First-principles data

Ag1 F6 Na2 Pb1 in #146; DFT-r2SCAN; ε$_{1}$ at 633 nm 0.83; imaginary part of the dielectric function at 633 nm 0.21
Ag1 Cu1 Zn1 Zr1 in #216; DFT-r2SCAN; ε$_{1}$ at 633 nm -0.45; imaginary part of the dielectric function at 633 nm 13
Ba2 In6 Ni1 Rh1 in #166; DFT-r2SCAN; ε$_{1}$ at 633 nm -5.5; imaginary part of the dielectric function at 633 nm 24
Ag9 Sr3 Zn2 in #71; DFT-r2SCAN; ε$_{1}$ at 633 nm -15; imaginary part of the dielectric function at 633 nm 11
ordered Sr$_{0.5}$Ca$_{0.5}$Si in #26; DFT-r2SCAN; ε$_{1}$ at 633 nm 16; imaginary part of the dielectric function at 633 nm 12
NdB2C2 in P4/mbm; DFT-r2SCAN; ε$_{1}$ at 633 nm 0.78; imaginary part of the dielectric function at 633 nm 5.6
Bi1 Hf1 Sn1 in #129; r²SCAN+rVV10; ε$_{1}$ at 633 nm 10; imaginary part of the dielectric function at 633 nm 20
In3 Pt1 Si2 Y3 in #189; DFT-r2SCAN; ε$_{1}$ at 633 nm 9.6; imaginary part of the dielectric function at 633 nm 21
Ba1 Ni1 Si2 in #166; DFT-r2SCAN; ε$_{1}$ at 633 nm 3.5; imaginary part of the dielectric function at 633 nm 8.5
K2 S1 Te1 Tl1 in #11; r²SCAN+rVV10; ε$_{1}$ at 633 nm 5.1; imaginary part of the dielectric function at 633 nm 1.3
TiNb2Se6 in C2/m; r²SCAN+rVV10; ε$_{1}$ at 633 nm 0.42; imaginary part of the dielectric function at 633 nm 6.6
Rh1 Sc1 Zn11 in #12; DFT-r2SCAN; ε$_{1}$ at 633 nm -6.1; imaginary part of the dielectric function at 633 nm 18
Cu1 La3 Pt8 in #160; DFT-r2SCAN; ε$_{1}$ at 633 nm 3.7; imaginary part of the dielectric function at 633 nm 21
C6 Nb1 Zr5 in #12; DFT-r2SCAN; ε$_{1}$ at 633 nm 7.2; imaginary part of the dielectric function at 633 nm 14
Fe1 Ni2 in #141; DFT-r2SCAN; ε$_{1}$ at 633 nm -6.1; imaginary part of the dielectric function at 633 nm 31
La1 Mg5 Rh2 in #71; DFT-r2SCAN; ε$_{1}$ at 633 nm -11; imaginary part of the dielectric function at 633 nm 12
Ir3 Mg2 Ti2 in #166; DFT-r2SCAN; ε$_{1}$ at 633 nm 3.6; imaginary part of the dielectric function at 633 nm 16
Ir5 Sb1 Sc2 in #55; DFT-r2SCAN; ε$_{1}$ at 633 nm 18; imaginary part of the dielectric function at 633 nm 32
Ca1 Pt1 Zn2 in #63; DFT-r2SCAN; ε$_{1}$ at 633 nm -13; imaginary part of the dielectric function at 633 nm 18
Rh3 Sb1 Sr2 in #194; DFT-r2SCAN; ε$_{1}$ at 633 nm -2.4; imaginary part of the dielectric function at 633 nm 16
Ti8In2C3N3 in P-3m1; DFT-r2SCAN; ε$_{1}$ at 633 nm -0.12; imaginary part of the dielectric function at 633 nm 25
Ba1 In1 Sr2 in #71; DFT-r2SCAN; ε$_{1}$ at 633 nm -4.4; imaginary part of the dielectric function at 633 nm 7.8
Al1 Ga1 Y4 Zn2 in #166; DFT-r2SCAN; ε$_{1}$ at 633 nm 4.1; imaginary part of the dielectric function at 633 nm 26
Ca2 Pd1 Sr1 in #63; DFT-r2SCAN; ε$_{1}$ at 633 nm -8.7; imaginary part of the dielectric function at 633 nm 6.7
Sr5Ga6 in Cmmm; DFT-r2SCAN; ε$_{1}$ at 633 nm -0.87; imaginary part of the dielectric function at 633 nm 13
Fe2 Ge1 in #164; DFT-r2SCAN; ε$_{1}$ at 633 nm -1.1; imaginary part of the dielectric function at 633 nm 21
Mo3 Ti1 in #71; DFT-r2SCAN; ε$_{1}$ at 633 nm -3.6; imaginary part of the dielectric function at 633 nm 32
Au3 Ca2 Ga6 in #189; DFT-r2SCAN; ε$_{1}$ at 633 nm -4.8; imaginary part of the dielectric function at 633 nm 19
Ag5 Sc6 Zn1 in #71; DFT-r2SCAN; ε$_{1}$ at 633 nm -1.7; imaginary part of the dielectric function at 633 nm 7.4
Au1 Ba2 Ge3 Zn4 in #115; DFT-r2SCAN; ε$_{1}$ at 633 nm 6.1; imaginary part of the dielectric function at 633 nm 20
Ag1 Cu2 Zn6 in #12; DFT-r2SCAN; ε$_{1}$ at 633 nm -9.6; imaginary part of the dielectric function at 633 nm 25
C1 La2 Mo2 Si2 in #12; DFT-r2SCAN; ε$_{1}$ at 633 nm 7.0; imaginary part of the dielectric function at 633 nm 20